{"formula": "K3ClBr2", "sg": "No. 164", "xc": "DFT-r2SCAN", "volume [Å³ per atom]": 34.4}
{"formula": "Nd2Co2Al", "sg": "Immm", "case": "at 5 GPa", "xc": "BEEF-vdW", "theoretical band gap [eV]": 0.00}
{"formula": "CaGd3Cd12", "sg": "No. 187", "xc": "DFT-HSE06", "density of states within about 0.4 eV of the Fermi level [states/eV per atom]": 0.425, "spin polarisation near the Fermi level [%]": -9.61, "largest spin moment on one atom [μB]": 7.302}
{"formula": "Ag2PdO2", "sg": "No. 71", "xc": "PET-MAD-S 1.6 (machine-learned potential)", "remark": "without LO-TO splitting", "highest zone-center phonon frequency [cm⁻¹]": 501}
{"formula": "TaWIr6", "sg": "No. 187", "xc": "MACE-MPA-0 (machine-learned potential)", "shear modulus (Hill average) [GPa]": 196.1, "Young's modulus (Hill average) [GPa]": 504.9, "elastic constant C11 [GPa]": 701.6, "elastic constant C12 [GPa]": 254.6, "elastic constant C13 [GPa]": 249.3, "elastic constant C33 [GPa]": 655.6}
{"formula": "MnP-type palladium monogermanide", "sg": "No. 62", "case": "(001) plane strained biaxially by -3.6%, remaining dimensions unchanged", "xc": "DFT-r2SCAN", "density of states within about 0.2 eV of the Fermi level [states/eV per atom]": 0.233, "energy relative to the unstrained cell [meV/atom]": 45.42, "mean in-plane stress, positive in tension [GPa]": -13.60}
{"formula": "tetragonal lead(II) titanate", "case": "shear strain of +0.75% between the [110] and [001] directions", "xc": "HISS", "remark": "doubtful: the differences between the cells may be largely numerical noise or rounding", "theoretical band gap [eV]": 3.81}
{"formula": "BaAgPb6", "sg": "No. 123", "xc": "DFT-r2SCAN", "density of states within about 0.2 eV of the Fermi level [states/eV per atom]": 0.362}
{"formula": "ordered Y2Si2.5Ge0.5", "sg": "No. 12", "case": "under uniaxial strain of +0.5% in the [001] direction", "xc": "DFT-PBEsol", "volume [Å³ per atom]": 19.7}
{"formula": "In2Ga4SeS5", "sg": "No. 8", "case": "shear strain of +1.8% between the [010] and [100] directions", "xc": "PBEsol+D3(BJ)", "mean electron effective mass [electron masses]": 0.17}
{"formula": "La3TaS7", "sg": "No. 63", "case": "under biaxial strain of +3% in the (001) plane", "xc": "DFT-HSE06", "volume [Å³ per atom]": 25.2}
{"formula": "ordered In0.75Ga0.25Se0.75S0.25", "sg": "No. 8", "case": "under biaxial strain of -1% in the (100) plane", "xc": "rev-vdW-DF2", "volume [Å³ per atom]": 27.5}
{"formula": "YbScRh2Te2", "sg": "P-4m2", "case": "+1% biaxial strain in the (001) plane, other dimensions held", "xc": "DFT-r2SCAN", "remark": "4f levels left out", "theoretical band gap [eV]": 0.00}
{"formula": "Sc4In3N7", "sg": "No. 139", "case": "under biaxial strain of -1% in the (001) plane", "xc": "DFT-r2SCAN", "strain normal to the (001) plane [%]": 0.807}
{"formula": "Pd2Co3Ni2", "sg": "No. 160", "case": "(11-20) plane strained biaxially by -3%, remaining dimensions unchanged", "xc": "MACE-MPA-0 (machine-learned potential)", "energy relative to the unstrained cell [meV/atom]": 34.99, "mean in-plane stress, positive in tension [GPa]": -16.45}
{"formula": "Cu6MgGe", "sg": "Amm2", "xc": "MS-B86bl", "remark": "doubtful: it includes the strain energy of another functional's geometry", "formation energy [eV per atom]": -0.05}
{"formula": "Ta2Pt", "sg": "No. 140", "xc": "PET-OMat-S (machine-learned potential)", "elastic constant C44 [GPa]": 97.49, "Poisson's ratio (Hill average)": 0.316, "longitudinal speed of sound in a polycrystal [km/s]": 4.530, "transverse speed of sound in a polycrystal [km/s]": 2.350, "elastic Debye temperature [K]": 300.3}
{"formula": "BaAl2ZrO6", "sg": "No. 148", "xc": "revTPSS", "formation energy [eV per atom]": -3.10}
{"formula": "CoCu11", "sg": "No. 12", "xc": "DFT-r2SCAN", "density of states within about 0.4 eV of the Fermi level [states/eV per atom]": 0.332, "spin polarisation near the Fermi level [%]": -15.18, "largest spin moment on one atom [μB]": 1.889}
{"formula": "ordered Hf0.25Zr0.75CoPdIn", "sg": "No. 215", "case": "same cell size and shape as HfZr3Co4Ni4In4", "xc": "DFT (LDA)", "density of states within about 0.4 eV of the Fermi level [states/eV per atom]": 0.767, "spin polarisation near the Fermi level [%]": -6.62, "largest spin moment on one atom [μB]": 0.458}
{"formula": "Pt2AgIn4", "sg": "No. 166", "case": "same cell size and shape as Ni2AgIn4", "xc": "HISS", "density of states within about 0.2 eV of the Fermi level [states/eV per atom]": 0.320}
{"formula": "La2RuTiO6", "sg": "No. 123", "xc": "TPSS", "density of states within about 0.2 eV of the Fermi level [states/eV per atom]": 0.285}
{"formula": "SrCu3Si4O12", "sg": "No. 204", "xc": "DFT-PBEsol", "remark": "doubtful: two programs disagree under PBEsol", "bulk modulus [GPa]": 256}
{"formula": "C38H22", "sg": "No. 14", "case": "under 1 GPa pressure", "xc": "rVV10", "remark": "without LO-TO splitting", "highest zone-center phonon frequency [cm⁻¹]": 3152}